First-principles data

Compound; Case; Functional; Average distance between the defect C atom and 3 neighboring Hf atoms [Å]
ferroelectric orthorhombic hafnium oxide; substitutional carbon on the oxygen site next to an oxygen monovacancy, charge state -4, 3-fold coordinated O site, C1 symmetry; PBEsol at r2SCAN's lattice; 2.083